Computed values

compound	symmetry	functional	result
Cs$_{2}$TeF$_{6}$	P$\bar{3}$m1	r2SCAN meta-GGA	average volume per atom 20.2 Å³ per atom
CsScGeBr6	P312	r²SCAN + SOC	hole-band spin splitting 72 meV; spin-splitting energy ΔE (CB) 19 meV
LiTlAg2Br6	R3	r²SCAN+rVV10	mean energy of the filled bromine 4p states measured from the valence band edge -2.41 eV
LaCuGa	P6$_{3}$/mmc	r2SCAN meta-GGA	net magnetic moment μ 0.21 μB per atom